At the DFT-r2SCAN level, trigonal Be2 Sc1 Si2 Zr1 [P-3m1, #164] shows a formation energy of -0.70 eV/atom.